Calculated properties

clean (110) surface of tungsten, reaction Al(iBu)3 → Al(iBu)2* + iBu* (Al(iBu)3 = triisobutylaluminium), 1.48 nm² cell by rev-vdW-DF2//r2SCAN+rVV10 (remark: not checked against measurements) -> E(adsorbed products) − E(separated reactants) -3.27 eV
β-Si₃N₄(0001) with surface group densities of 6.0 nm⁻² for NH₂ and 6.0 nm⁻² for NH, etch step (*N)2ZrF2 + HF(g) + H2O(g) → (*N)ZrF3 + *NH + H2O(g) (HF breaking the Zr-N back bond, with H2O as the proton's relay; once the site has reacted with 1 HF; Zr in place of the reacting Si atom; the site also has a dative bond to *NH; the site also has a dative bond to *NH2), 1.50 nm² cell by rev-vdW-DF2//r2SCAN+rVV10 (remark: not checked against measurements; other bonds change too) -> E(separated products) − E(separated reactants) at the best site found -1.32 eV
CoO(CH₂CHCH₂)(a) → Co(CH₂CHCH₂)(a) + O(a) on the Co(0001) facet by r2SCAN+rVV10//rev-vdW-DF2 (remark: this method puts whole depositions too far uphill) -> reaction energy E_rxn, non-interacting separate adsorbates 0.39 eV
cyclo[CCH(O)CH₂CH₂CCHCH₂CH₂]* + O* → cyclo[CCH(O)CH₂CH₂CCHCH₂CH]* + OH* on Ir(111) by r2SCAN+rVV10//rev-vdW-DF2 (remark: not checked against measurements) -> reaction energy E_rxn, non-interacting separate adsorbates -0.36 eV